Relaxed structures from a DFT study of the ligand transfer F* + B(OCH3)3 → OCH3* + BF(OCH3)2, which hands OCH3 to a top Zn atom (originally bonded to 4 F and 1 O) on fluorinated wurtzite ZnO(10-10), with 11.9 F per nm²

They can include metastable forms and reference structures, such as a clean host or a free molecule. Learned potentials proposed many of the starting structures, and made any amorphous part.

A slab (BC3F32H9O51Zn64), relaxed in r2SCAN+rVV10 with the first 72 atoms held:
160
Lattice="12.232 0 0 -5.4269 10.9622 0 0 0 30" pbc="T T F"
F 7.604 2.604 6
F 3.189 5.344 6
F -1.225 8.085 6
F 6.592 10.825 6
F 5.708 0.108 6.566
F 1.293 2.848 6.566
F 9.11 5.589 6.566
F 4.696 8.329 6.566
Zn 0.763 1.065 7.164
Zn 8.58 3.806 7.164
Zn 4.166 6.546 7.164
Zn -0.249 9.287 7.164
Zn 6.806 1.475 7.353
Zn 2.391 4.216 7.353
Zn -2.023 6.957 7.353
Zn 5.794 9.697 7.353
O 2.419 0.333 7.753
O 10.237 3.073 7.753
O 5.822 5.814 7.753
O 1.407 8.554 7.753
F 8.484 0.379 7.923
F 4.069 3.119 7.923
F -0.345 5.86 7.923
F 7.472 8.6 7.923
O 11.643 0.29 8.563
Zn 10.093 1.431 8.645
O 7.228 3.031 8.563
Zn 5.678 4.171 8.645
O 2.813 5.771 8.563
Zn 1.264 6.912 8.645
O -1.601 8.512 8.563
Zn -3.151 9.652 8.645
Zn 3.641 1.34 8.679
Zn -0.774 4.081 8.679
Zn 7.043 6.822 8.679
Zn 2.629 9.562 8.679
F 5.519 0.695 8.988
F 1.105 3.436 8.988
F 8.922 6.176 8.988
F 4.507 8.917 8.988
Zn 12.2 0.006 10.413
Zn 7.785 2.747 10.413
Zn 3.371 5.487 10.413
Zn -1.044 8.228 10.413
O 9.46 1.704 10.505
O 5.045 4.444 10.505
O 0.63 7.185 10.505
O -3.784 9.925 10.505
O 3.331 1.725 10.573
O -1.083 4.466 10.573
O 6.734 7.206 10.573
O 2.319 9.947 10.573
Zn 6.114 0.017 10.766
Zn 1.699 2.757 10.766
Zn -2.716 5.498 10.766
Zn 5.102 8.238 10.766
Zn 9.171 0.023 11.44
Zn 10.832 2.724 11.447
Zn 4.756 2.763 11.44
Zn 0.342 5.504 11.44
Zn 6.417 5.465 11.447
Zn -4.073 8.244 11.44
Zn 2.002 8.205 11.447
Zn -2.412 10.946 11.447
O 0.27 1.677 11.48
O 6.446 1.766 11.519
O 8.087 4.417 11.48
O 2.031 4.507 11.519
O -2.384 7.247 11.519
O 3.673 7.158 11.48
O -0.742 9.898 11.48
O 5.433 9.988 11.519
O 2.473 0.31 13.333
O 8.65 0.382 13.307
O 4.24 3.134 13.311
O -0.164 5.854 13.332
Zn 4.228 6.779 13.325
O 1.462 8.521 13.324
O 7.665 8.576 13.316
Zn -0.202 9.576 13.341
Zn 0.791 1.352 13.351
Zn 6.976 1.405 13.374
O 10.305 3.028 13.362
Zn 2.553 4.145 13.383
Zn 8.621 4.071 13.358
O 5.921 5.771 13.354
Zn -1.835 6.894 13.375
Zn 6.003 9.617 13.358
Zn 2.913 9.583 14.014
Zn 3.895 1.391 14.073
Zn -0.535 4.133 14.125
Zn 7.399 6.806 14.077
O 5.539 0.356 14.232
O 1.115 3.094 14.234
O 4.547 8.55 14.151
O 11.656 0.338 14.297
O 7.264 3.063 14.323
O 2.844 5.831 14.309
O 9.036 5.781 14.259
O -1.554 8.577 14.303
Zn 9.976 1.361 14.428
Zn 5.596 4.099 14.42
Zn 1.171 6.865 14.407
Zn -3.237 9.594 14.394
F 6.748 7.51 15.824
F 2.264 10.136 15.821
F 3.257 2.029 15.852
F -1.018 4.68 16.03
Zn 4.866 8.141 16.014
Zn 0.06 0.052 16.131
Zn 1.378 2.754 16.146
Zn 0.419 10.941 16.125
Zn 7.912 2.817 16.186
Zn 9.369 5.451 16.225
Zn 3.456 5.552 16.16
Zn -0.931 8.34 16.156
O -3.804 9.917 16.228
O 9.363 1.566 16.285
O 4.978 4.386 16.251
O 0.645 7.231 16.255
F -2.637 7.349 16.688
F 1.844 4.539 16.835
F 5.27 9.911 16.773
F 6.282 1.748 16.897
O 7.921 4.54 16.891
O 0.191 1.679 17.047
O 3.696 7.19 17.05
O -0.821 9.969 17.076
Zn 7.971 8.374 17.427
Zn 3.547 10.922 17.39
Zn 4.603 2.851 17.466
Zn 0.272 5.755 17.537
Zn 6.313 5.25 17.586
Zn 2.051 7.981 17.586
Zn -2.488 10.721 17.613
Zn 10.76 2.149 17.757
F 3.508 1.509 18.286
F 6.939 6.979 18.274
F 2.346 9.742 18.289
O -1.42 5.803 18.645
F -0.029 4 18.699
F 9.992 0.7 18.829
O 9.954 3.552 18.826
F 5.46 3.983 18.801
F -3.481 9.524 18.791
F 1.287 6.772 18.868
H -1.455 7.85 18.933
H 8.084 2.719 19.045
B -1.269 4.483 19.345
C -1.825 6.948 19.417
H -2.914 6.982 19.475
C 8.775 3.332 19.621
H 8.304 4.292 19.834
H -1.415 6.891 20.422
H 9.04 2.826 20.546
O -1.224 4.505 20.726
H 0.45 5.756 20.896
H 0.702 4.062 21.355
C -0.014 4.888 21.373
H -0.254 5.128 22.407

A slab (CF31H3O49Zn64), relaxed in r2SCAN+rVV10 with the first 72 atoms held:
148
Lattice="12.232 0 0 -5.4269 10.9622 0 0 0 30" pbc="T T F"
F 7.604 2.604 6
F 3.189 5.344 6
F -1.225 8.085 6
F 6.592 10.825 6
F 5.708 0.108 6.566
F 1.293 2.848 6.566
F 9.11 5.589 6.566
F 4.696 8.329 6.566
Zn 0.763 1.065 7.164
Zn 8.58 3.806 7.164
Zn 4.166 6.546 7.164
Zn -0.249 9.287 7.164
Zn 6.806 1.475 7.353
Zn 2.391 4.216 7.353
Zn -2.023 6.957 7.353
Zn 5.794 9.697 7.353
O 2.419 0.333 7.753
O 10.237 3.073 7.753
O 5.822 5.814 7.753
O 1.407 8.554 7.753
F 8.484 0.379 7.923
F 4.069 3.119 7.923
F -0.345 5.86 7.923
F 7.472 8.6 7.923
O 11.643 0.29 8.563
Zn 10.093 1.431 8.645
O 7.228 3.031 8.563
Zn 5.678 4.171 8.645
O 2.813 5.771 8.563
Zn 1.264 6.912 8.645
O -1.601 8.512 8.563
Zn -3.151 9.652 8.645
Zn 3.641 1.34 8.679
Zn -0.774 4.081 8.679
Zn 7.043 6.822 8.679
Zn 2.629 9.562 8.679
F 5.519 0.695 8.988
F 1.105 3.436 8.988
F 8.922 6.176 8.988
F 4.507 8.917 8.988
Zn 12.2 0.006 10.413
Zn 7.785 2.747 10.413
Zn 3.371 5.487 10.413
Zn -1.044 8.228 10.413
O 9.46 1.704 10.505
O 5.045 4.444 10.505
O 0.63 7.185 10.505
O -3.784 9.925 10.505
O 3.331 1.725 10.573
O -1.083 4.466 10.573
O 6.734 7.206 10.573
O 2.319 9.947 10.573
Zn 6.114 0.017 10.766
Zn 1.699 2.757 10.766
Zn -2.716 5.498 10.766
Zn 5.102 8.238 10.766
Zn 9.171 0.023 11.44
Zn 10.832 2.724 11.447
Zn 4.756 2.763 11.44
Zn 0.342 5.504 11.44
Zn 6.417 5.465 11.447
Zn -4.073 8.244 11.44
Zn 2.002 8.205 11.447
Zn -2.412 10.946 11.447
O 0.27 1.677 11.48
O 6.446 1.766 11.519
O 8.087 4.417 11.48
O 2.031 4.507 11.519
O -2.384 7.247 11.519
O 3.673 7.158 11.48
O -0.742 9.898 11.48
O 5.433 9.988 11.519
O 2.484 0.291 13.343
O 8.658 0.389 13.304
Zn 0.798 1.317 13.344
O 10.288 3.029 13.328
O 4.253 3.13 13.308
O 5.894 5.788 13.346
O -0.168 5.881 13.298
Zn 4.207 6.816 13.349
O 1.462 8.518 13.341
O 7.653 8.597 13.315
Zn -0.223 9.548 13.348
Zn 6.982 1.41 13.375
Zn 8.614 4.08 13.357
Zn 2.584 4.158 13.37
Zn -1.858 6.883 13.385
Zn 5.979 9.626 13.378
Zn -0.486 4.105 13.984
Zn 2.894 9.602 14.049
Zn 3.909 1.384 14.057
Zn 7.341 6.844 14.084
O 5.544 0.342 14.212
O 1.149 3.078 14.185
O 4.534 8.57 14.215
O 11.678 0.333 14.339
O 7.249 3.08 14.324
O 2.847 5.823 14.334
O 8.972 5.806 14.267
O -1.578 8.557 14.338
Zn 9.997 1.366 14.411
Zn 5.579 4.12 14.418
Zn 1.163 6.849 14.42
Zn -3.257 9.594 14.427
F 3.3 2.063 15.834
F -1.043 4.716 15.769
F 6.714 7.552 15.844
F 2.305 10.265 15.833
Zn 1.416 2.74 16.088
Zn 4.827 8.212 16.112
Zn 0.428 10.924 16.104
Zn 0.072 0.102 16.209
O 9.424 1.667 16.246
Zn 7.873 2.804 16.176
Zn 9.346 5.387 16.183
Zn 3.462 5.554 16.195
Zn -0.935 8.283 16.185
O 5.008 4.405 16.264
O 0.61 7.136 16.271
O -3.815 9.901 16.276
F 6.263 1.742 16.879
F 1.842 4.502 16.897
F -2.542 7.215 16.89
F 5.272 9.979 16.896
O 0.178 1.778 17.046
O 8.023 4.449 17.059
O 3.627 7.204 17.07
O -0.776 9.927 17.07
Zn 9.042 0.133 17.479
Zn 4.595 2.84 17.462
Zn 0.15 5.598 17.483
Zn 8.01 8.315 17.454
Zn 10.756 2.563 17.6
Zn 6.367 5.184 17.636
Zn 1.967 7.933 17.656
Zn -2.438 10.647 17.653
O -1.194 4.413 18.217
F 3.509 1.467 18.262
F 6.931 6.945 18.269
F 2.528 9.714 18.261
F 9.838 1.308 18.8
F 5.41 3.966 18.813
F 0.992 6.735 18.832
F -3.382 9.412 18.817
C -1.645 4.673 19.564
H 9.564 4.309 19.673
H -1.627 5.747 19.759
H -1 4.172 20.289
